Computed values

KNaSe (space group P4/nmm) / DFT-HSE06 / computed minimum direct band gap: 3.08 eV / computed band gap with SOC: 2.95 eV